Crystal  System  Theory  Remark  Bader charge on C in the ground state [e]  Bader charge on core-ionised C, counting the hole's positive charge [e]  Bader electrons gained by the adsorbate upon core-hole creation (overestimates the charge transfer)
clean (0001) surface of cobalt  C atom (bonded to H and 2 C, and to 3 Co of the surface) of intact adsorbed CoCp2, coverage 1.19 per nm²  r2SCAN on r2SCAN+rVV10 geometries  partly dissociated, with a bond stretched by over 18%; at best metastable, as a reacted form is lower  -0.26  -1.23  0.79